Simulation summary

According to r²SCAN, an O atom (bonded to 2 In and 1 Ga; 1.96 Å from the defect) at interstitial H (charge -1; as a hydroxyl; nearest metals Ga at 2.5 Å, Ga at 2.6 Å, In at 2.8 Å, In at 3.0 Å and In at 3.1 Å) in a-In-Ga-O (cation ratio In:Ga = 1:2) (remark: not checked against measurements; a learned potential made the glass; metals trap two of the electrons, and in HSE06 such forms are almost never as stable as charge +1; includes a lasting rearrangement of the glass; without the cell's charged background, about 0.2 eV higher per unit of positive charge; with the core hole its sign may differ) has a ΔEB(O 1s, initial state) with respect to the pristine-film O average of 0.44 eV and a change in the atom's initial-state O 1s binding energy on introducing the defect of 0.26 eV. According to r²SCAN, an O atom (bonded to 2 Ga and 1 Zn; 3.16 Å from the defect) at an O vacancy holding one H (charge -1; as H on metal; the missing O was bonded to 3 Ga; nearest metals Ga at 1.6 Å, Ga at 1.7 Å, Ga at 2.1 Å, Ga at 3.2 Å and Ga at 3.6 Å) in a-Ga-Zn-O (cation ratio Ga:Zn = 5:1) (remark: not checked against measurements; a learned potential made the glass; metals trap two of the electrons; without the cell's charged background, about 0.2 eV higher per unit of positive charge; with the core hole its sign may differ) has a ΔEB(O 1s, initial state) with respect to the pristine-film O average of -0.20 eV and a change in the atom's initial-state O 1s binding energy on introducing the defect of -0.10 eV. At the r²SCAN level, an O atom (bonded to 1 In, 1 Ga and 1 Zn; 1.92 Å from the defect) at interstitial H (charge +1; as a hydroxyl; nearest metals Zn at 2.4 Å, Ga at 2.5 Å, In at 2.7 Å, In at 2.7 Å and In at 3.0 Å) in amorphous 5:1:6 indium-gallium-zinc oxide (remark: not checked against measurements; a learned potential made the glass; includes a lasting rearrangement of the glass; without the cell's charged background, about 0.2 eV higher per unit of positive charge; with the core hole its sign may differ) shows a ΔEB(O 1s, initial state) with respect to the pristine-film O average of 0.07 eV and a change in the atom's initial-state O 1s binding energy on introducing the defect of 0.36 eV. At the r²SCAN level, an O atom (bonded to 1 Ga and 2 Zn; 3.66 Å from the defect) at an O vacancy (charge 0; the missing O was bonded to 3 Ga; nearest metals Ga at 1.5 Å, Ga at 1.9 Å, Ga at 2.1 Å, Zn at 3.2 Å and Zn at 3.6 Å) in a-Ga-Zn-O (cation ratio Ga:Zn = 1:1) (remark: not checked against measurements; a learned potential made the glass; includes a lasting rearrangement of the glass; with the core hole its sign may differ) shows a ΔEB(O 1s, initial state) with respect to the pristine-film O average of -0.77 eV and a change in the atom's initial-state O 1s binding energy on introducing the defect of -0.18 eV. At the r²SCAN level, an O atom (bonded to 1 In, 2 Ga and 1 Zn; 3.21 Å from the defect) at interstitial H (charge -1; as a hydroxyl; nearest metals Ga at 2.4 Å, Zn at 2.6 Å, In at 3.0 Å, Ga at 3.1 Å and Ga at 3.5 Å) in amorphous 1:2:1 indium-gallium-zinc oxide (remark: not checked against measurements; a learned potential made the glass; it may ionize in a larger cell; metals trap two of the electrons, and in HSE06 such forms are almost never as stable as charge +1; without the cell's charged background, about 0.2 eV higher per unit of positive charge; with the core hole its sign may differ) shows a ΔEB(O 1s, initial state) with respect to the pristine-film O average of -0.57 eV and a change in the atom's initial-state O 1s binding energy on introducing the defect of -0.39 eV. At the r²SCAN level, an O atom (bonded to 2 In and 2 Ga; 2.72 Å from the defect) at an O vacancy holding one H (charge -1; as H on metal; the missing O was bonded to 2 In, 1 Ga and 1 Zn; nearest metals Zn at 1.8 Å, Ga at 2.0 Å, In at 2.2 Å, In at 2.6 Å and In at 3.3 Å) in amorphous 3:2:1 indium-gallium-zinc oxide (remark: not checked against measurements; a learned potential made the glass; it may ionize in a larger cell; metals trap two of the electrons, and in HSE06 such forms are almost never as stable as charge +1; includes a lasting rearrangement of the glass; without the cell's charged background, about 0.2 eV higher per unit of positive charge; with the core hole its sign may differ) shows a ΔEB(O 1s, initial state) with respect to the pristine-film O average of 0.38 eV and a change in the atom's initial-state O 1s binding energy on introducing the defect of -0.01 eV. At the r²SCAN level, an O atom (bonded to 4 Zn; 3.35 Å from the defect) at an O vacancy holding two H (charge 0; as two H on metals; the missing O was bonded to 1 In and 3 Zn; nearest metals Zn at 1.8 Å, In at 1.8 Å, Zn at 2.2 Å, Zn at 2.7 Å and In at 3.2 Å) in a-In-Zn-O (cation ratio In:Zn = 1:2) (remark: not checked against measurements; a learned potential made the glass; with the core hole its sign may differ) shows a ΔEB(O 1s, initial state) with respect to the pristine-film O average of 0.21 eV and a change in the atom's initial-state O 1s binding energy on introducing the defect of -0.08 eV. At the r²SCAN level, an O atom (bonded to 2 In, 1 Ga and 1 Zn; 3.09 Å from the defect) at an O vacancy with one H 3.9 Å away (charge -1; as H on metal; the missing O was bonded to 2 In and 1 Ga; the metals nearest to the vacant site are In at 1.6 Å, In at 2.0 Å, In at 2.9 Å, In at 3.5 Å and Ga at 3.5 Å) in low-density amorphous structure of InGaZnO₄ at 5.24 grams per cubic centimetre (remark: not checked against measurements; a learned potential made the glass; metals trap two of the electrons, and in HSE06 such forms are almost never as stable as charge +1; without the cell's charged background, about 0.2 eV higher per unit of positive charge; with the core hole its sign may differ) shows a ΔEB(O 1s, initial state) with respect to the pristine-film O average of 0.31 eV and a change in the atom's initial-state O 1s binding energy on introducing the defect of -0.17 eV. According to r²SCAN, an O atom (bonded to 1 In and 2 Ga; 3.92 Å from the defect) at an O vacancy holding one H (charge +1; as H on metal; the missing O was bonded to 1 In and 3 Ga; nearest metals Ga at 1.9 Å, Ga at 2.1 Å, Ga at 2.5 Å, In at 2.5 Å and Ga at 3.2 Å) in amorphous 1:4:1 indium-gallium-zinc oxide (remark: not checked against measurements; a learned potential made the glass; without the cell's charged background, about 0.2 eV higher per unit of positive charge; with the core hole its sign may differ) has a ΔEB(O 1s, initial state) with respect to the pristine-film O average of -0.33 eV and a change in the atom's initial-state O 1s binding energy on introducing the defect of 0.29 eV. At the r²SCAN level, an O atom (bonded to 2 In, 1 Ga and 1 Zn; 3.90 Å from the defect) at an O vacancy holding two H (charge +2; as one H on metal and a hydroxyl; the missing O was bonded to 2 In and 1 Zn; nearest metals In at 1.8 Å, Zn at 2.5 Å, Zn at 2.7 Å, In at 2.8 Å and Zn at 3.2 Å) in amorphous 2:1:2 indium-gallium-zinc oxide (remark: not checked against measurements; a learned potential made the glass; the structure isn't a minimum in HSE06; includes a lasting rearrangement of the glass; without the cell's charged background, about 0.2 eV higher per unit of positive charge; with the core hole its sign may differ) shows a ΔEB(O 1s, initial state) with respect to the pristine-film O average of 0.25 eV and a change in the atom's initial-state O 1s binding energy on introducing the defect of -0.24 eV. According to r²SCAN, an O atom (bonded to 4 In; 3.98 Å from the defect) at an O vacancy with one H 3.6 Å away (charge -1; as H on metal; the missing O was bonded to 3 In and 1 Ga; the metals nearest to the vacant site are Ga at 1.3 Å, In at 1.7 Å, In at 2.6 Å, In at 2.6 Å and In at 3.7 Å) in a-In-Ga-O (cation ratio In:Ga = 3:1) (remark: not checked against measurements; a learned potential made the glass; metals trap two of the electrons, and in HSE06 such forms are almost never as stable as charge +1; without the cell's charged background, about 0.2 eV higher per unit of positive charge; with the core hole its sign may differ) has a ΔEB(O 1s, initial state) with respect to the pristine-film O average of 0.40 eV and a change in the atom's initial-state O 1s binding energy on introducing the defect of -0.12 eV. At the r²SCAN level, an O atom (bonded to 4 In; 2.71 Å from the defect) at an O vacancy with one H 2.9 Å away (charge -1; as H on metal; the missing O was bonded to 2 In, 1 Ga and 1 Zn; the metals nearest to the vacant site are Ga at 1.4 Å, In at 2.0 Å, In at 2.2 Å, Zn at 2.4 Å and Ga at 3.2 Å) in amorphous 3:1:1 indium-gallium-zinc oxide (remark: not checked against measurements; a learned potential made the glass; the structure isn't a minimum in HSE06; it may ionize in a larger cell; metals trap two of the electrons, and in HSE06 such forms are almost never as stable as charge +1; without the cell's charged background, about 0.2 eV higher per unit of positive charge; with the core hole its sign may differ) shows a ΔEB(O 1s, initial state) with respect to the pristine-film O average of 0.46 eV and a change in the atom's initial-state O 1s binding energy on introducing the defect of 0.28 eV.